{"compound": "Ru2Ir2CuAl3", "space_group": "R-3m", "system": "(10-10) surface, 6.1 Å film", "method": "LDA", "remark": "doubtful: it includes the strain energy of another functional's geometry", "surface formation energy [J/m^2]": 3.2}